Simulation summary

formula & system & functional & remark & q_IAO(Ge) in the ground state [e] \\
\hline
GeO₂/Ge(001) & Ge atom (bonded to 3 O at 1.88 to 1.92 Å; 1.6 Å from the defect's centre; 5.1 Å into the amorphous GeO2 from the interface) at an O vacancy (charge 0; 4.9 Å into the amorphous GeO2 from the interface) in a stack & hybrid DFT (HSE06) & one small model of the interface; atoms move off their sites & 0.82 \\